{"formula": "rhombohedral GaInZnO4", "sg": "R3m", "case": "La_Ga center, ordered structural model, uncharged defects at 1 × 10²⁶ m⁻³, orientation-averaged", "xc": "PBEsol (partly with r2SCAN force constants) + T-matrix and Boltzmann transport", "remark": "the same calculation in r2SCAN missed its lab check; the real, disordered material conducts heat much less well", "lattice thermal conductivity at 300 K (with only the defect's mass change) [W/(m K)]": 21.8, "lattice thermal conductivity at 300 K (with only the defect's force-constant change) [W/(m K)]": 19.0}
{"formula": "cubic diamond (C)", "case": "S_C center, defects of charge +2 at 1 × 10²⁰ cm⁻³, no scattering by free electrons or holes", "xc": "HSE06 (partly with r2SCAN force constants) + T-matrix and Boltzmann transport", "remark": "the same calculation in r2SCAN missed its lab check on dopants that give free carriers; from a small supercell, whose images affect the defect strongly", "lattice thermal conductivity at 300 K (free paths limited by boundaries to 20 nm) [W/(m K)]": 67.3, "lattice thermal conductivity at 300 K (free paths limited by boundaries to 100 nm) [W/(m K)]": 200, "lattice thermal conductivity at 300 K (free paths limited by boundaries to 1000 nm) [W/(m K)]": 493}
{"formula": "c-BAs", "case": "Ga_B center, electrically neutral", "xc": "PBEsol (partly with r2SCAN force constants) + T-matrix and Boltzmann transport", "remark": "the same calculation in r2SCAN missed its lab check", "lattice thermal conductivity at 300 K (1e17 defects/cm³) [W/(m K)]": 1240, "lattice thermal conductivity at 300 K (1e18 defects/cm³) [W/(m K)]": 1090, "lattice thermal conductivity at 300 K (1e19 defects/cm³) [W/(m K)]": 570, "lattice thermal conductivity at 300 K (1e20 defects/cm³) [W/(m K)]": 176, "lattice thermal conductivity at 300 K (1e21 defects/cm³) [W/(m K)]": 61.3}
{"formula": "2H-AlN", "case": "Ge_Al center, defects of charge -1 at 1 × 10²⁰ cm⁻³, no scattering by free electrons or holes", "xc": "r2SCAN + T-matrix and Boltzmann transport", "remark": "this method missed its lab check on dopants that give free carriers; the defect's scattering is probably a little low", "lattice thermal conductivity at 300 K (perpendicular to c) [W/(m K)]": 105, "lattice thermal conductivity at 300 K (along c) [W/(m K)]": 105}
{"formula": "B1 MgO", "case": "Gd_Mg center, defects of charge +1 at 1 × 10²⁰ cm⁻³, no scattering by free electrons or holes", "xc": "PBEsol (partly with r2SCAN force constants) + T-matrix and Boltzmann transport", "remark": "the same calculation in r2SCAN missed its lab check on dopants that give free carriers; the defect's scattering is probably a little low", "lattice thermal conductivity at 300 K (free paths limited by boundaries to 20 nm) [W/(m K)]": 15.7, "lattice thermal conductivity at 300 K (free paths limited by boundaries to 100 nm) [W/(m K)]": 23.0, "lattice thermal conductivity at 300 K (free paths limited by boundaries to 1000 nm) [W/(m K)]": 29.1}
{"formula": "rutile GeO2", "sg": "P4_2/mnm", "case": "Al_Ge center, charge state -1, free-carrier scattering neglected, directionally averaged", "xc": "r2SCAN + T-matrix and Boltzmann transport", "remark": "this method missed its lab check on dopants that give free carriers; the defect's scattering is probably a little low", "lattice thermal conductivity at 300 K (1e17 defects/cm³) [W/(m K)]": 53.5, "lattice thermal conductivity at 300 K (1e18 defects/cm³) [W/(m K)]": 53.5, "lattice thermal conductivity at 300 K (1e19 defects/cm³) [W/(m K)]": 53.1, "lattice thermal conductivity at 300 K (1e20 defects/cm³) [W/(m K)]": 49.8, "lattice thermal conductivity at 300 K (1e21 defects/cm³) [W/(m K)]": 35.7}
{"formula": "zinc-blende GaAs", "sg": "F-43m", "case": "Nb on Ga's site, neutral, 2 unpaired electrons", "xc": "PBEsol (partly with r2SCAN force constants) + T-matrix and Boltzmann transport", "remark": "the same calculation in r2SCAN missed its lab check; leaves out scattering by the defect's spin or reorientation; from a small supercell, whose images affect the defect strongly", "lattice thermal conductivity at 300 K (1e17 defects/cm³) [W/(m K)]": 35.9, "lattice thermal conductivity at 300 K (1e18 defects/cm³) [W/(m K)]": 35.7, "lattice thermal conductivity at 300 K (1e19 defects/cm³) [W/(m K)]": 33.7, "lattice thermal conductivity at 300 K (1e20 defects/cm³) [W/(m K)]": 25.1, "lattice thermal conductivity at 300 K (1e21 defects/cm³) [W/(m K)]": 12.5}
{"formula": "3C-SiC", "sg": "F-43m", "case": "Ga_Si center, defects of charge -1 at 1 × 10²⁰ cm⁻³, no scattering by free electrons or holes", "xc": "HSE06 (partly with r2SCAN force constants) + T-matrix and Boltzmann transport", "remark": "the same calculation in r2SCAN missed its lab check on dopants that give free carriers; the defect's scattering is probably a little low; may not be converged in the phonon mesh", "lattice thermal conductivity at 300 K (free paths limited by boundaries to 20 nm) [W/(m K)]": 31.6, "lattice thermal conductivity at 300 K (free paths limited by boundaries to 100 nm) [W/(m K)]": 71.5, "lattice thermal conductivity at 300 K (free paths limited by boundaries to 1000 nm) [W/(m K)]": 125}